Calculated properties

Formula, Symmetry, Method, Result
Pr₃Tl, Pm3̄m, r2SCAN, net moment without 4f moments 1.11 μB per formula unit; magnetisation without 4f moments 0.10 T; spin polarisation at Fermi level percent without 4f moments 1
Ir₂ScSi₂, I4/mmm, r2SCAN, shear modulus 102 GPa; Young's modulus 261 GPa; Poisson ratio 0.28; density 10.3 g/cm³; hydrostatic bulk modulus 201 GPa; universal anisotropy index 0.32
Mg₄Pd₁₅Y, P4/mmm, r2SCAN, field gradient Vzz (Y) -0.76 ×10²¹ V/m²; field gradient's asymmetry (Y) 0.00
K₂MgSe₄Si, I4̄2m, r2SCAN+rVV10, mean Bader charge (K) 0.80 e; mean Bader charge (Mg) 1.65 e; mean Bader charge (Si) 2.17 e; mean Bader charge (Se) -1.36 e
FeN₂Na₂, Ibam, r2SCAN, field gradient Vzz (N) -2.69 ×10²¹ V/m²; field gradient's asymmetry (N) 0.66; quadrupole coupling size (N) 1.33 MHz; highest NQR line (N) 1.22 MHz
K2AgInF6, R-3, r2SCAN, mean Bader charge (K) 0.90 e; mean Bader charge (Ag) 0.80 e; mean Bader charge (In) 2.16 e; mean Bader charge (F) -0.79 e
Co₃La₄NiO₁₂, P1̄, r2SCAN+U, mean Bader basin volume (La) 17.0 Å³; mean Bader basin volume (Ni) 7.8 Å³; mean Bader basin volume (Co) 7.0 Å³; mean Bader basin volume (O) 11.1 Å³
Au₅Mg₂, C2/c, r2SCAN, volume 17.4 Å³ per atom
Li2Ba2SbP, P-6m2, HSE06, calculated least direct gap 1.41 eV; calculated band gap with spin-orbit coupling 1.16 eV; calculated least direct gap with spin-orbit coupling 1.23 eV
SiTeV, P4/nmm, r2SCAN+rVV10, net spin moment (with spin-orbit coupling) 0.17 μB per formula unit
anhydrous zinc sulfate (ZnSO₄), Pnma, r2SCAN, elastic constant (C11) 184 GPa; elastic constant (C12) 55.0 GPa; elastic constant (C13) 70.9 GPa; elastic constant (C22) 112 GPa; elastic constant (C23) 39.6 GPa; elastic constant (C33) 128 GPa
Ca2NiZn4Ga3, P-4m2, r2SCAN, volume 18.1 Å³ per atom
CsPaPdTe₃, P2₁/m, r2SCAN+rVV10, site moments (Pd) -0.04 μB
GeZn₂Zr, I4/mmm, r2SCAN, field gradient Vzz (Zr) -1.31 ×10²¹ V/m²; field gradient's asymmetry (Zr) 0.00; quadrupole coupling size (Zr) 5.60 MHz; highest NQR line (Zr) 1.68 MHz; field gradient Vzz (Ge) -12.2 ×10²¹ V/m²; field gradient's asymmetry (Ge) 0.00
Ag₂S₃SnTeZn, Cm, r2SCAN+rVV10, bulk modulus 58 GPa
As₂MgPbZn, P3m1, r2SCAN shifted to the HSE06 gap, calculated onset above band gap 0.71 eV; onset of direct absorption at 10 per μm 1.70 eV; direct absorption at 589 nm 41 per μm; efficiency of an ideal solar cell 0.5 μm thick by direct absorption 5.0 %
RbSSiTe₂Tl, C2/m, r2SCAN+SOC, r2SCAN gap with the coupling 1.78 eV
Ac₂O₇Zr₂, Fd3̄m, HSE06, calculated band gap 5.74 eV
C₂H₈CdCl₃N, P2₁/c, r2SCAN+rVV10 shifted to the HSE06 gap, refractive index at long wavelengths 1.69; electronic permittivity 2.85; refractive index at 589 nm 1.71; birefringence at long wavelengths 0.036; birefringence at 589 nm 0.038; Abbe number 44
Pt₆TiZr, P6₃/mmc, r2SCAN, calculated band gap with spin-orbit coupling 0.00 eV
BaF₆Fe, R3̄m, r2SCAN+U, mean Bader charge (Ba) 1.79 e; mean Bader charge (Fe) 2.22 e; mean Bader charge (F) -0.67 e
B₃Rh₄, R3̄m, r2SCAN, states at the Fermi level 0.43 per eV per atom
Na6PtF12, P-1, r2SCAN, hole mass (at 5° from [110]) 14 m_e
ZnVSi2O6, C2/c, r2SCAN+U, elastic constant (C44) 63.0 GPa; elastic constant (C55) 48.6 GPa; elastic constant (C66) 73.5 GPa; elastic constant (C15) 19.8 GPa; elastic constant (C25) 21.8 GPa; elastic constant (C35) 36.9 GPa
MgRh2Sn4, R-3m, r2SCAN, width of hyperbolic range 0.00 eV; mean interband ε2 from 800 to 2500 nm 34
Al₁₂AuSc₄, Im3̄m, r2SCAN, mean Bader basin volume (Sc) 12.2 Å³; mean Bader basin volume (Au) 35.1 Å³; mean Bader basin volume (Al) 17.8 Å³
Sc5Si2Te2, Cmce, r2SCAN, site moments (Si) -0.03 μB
FITl₂, Pnma, r2SCAN+rVV10, mean Bader charge (Tl) 0.70 e; mean Bader charge (I) -0.59 e; mean Bader charge (F) -0.80 e
Ba3LaZnWReO12, R3m, r2SCAN, electron density of states mass 7.2 m_e; effective density of conduction states at 300 K 4.8e+20 per cm³; distance to the next conduction band 0.25 eV; hole mass 4.8 m_e; hole density of states mass 14 m_e; effective density of valence states at 300 K 1.3e+21 per cm³
Cl₅CuFr₃, I4/mcm, r2SCAN+rVV10, calculated band gap 0.60 eV
AuBa₂Cu₃, Fmmm, r2SCAN, interband ε2 (3 eV) 7.9; interband ε2 (5 eV) 3.2
BiLa₃Te₂, Immm, r2SCAN+rVV10, interband ε2 (3 eV) 7.2; interband ε2 (5 eV) 10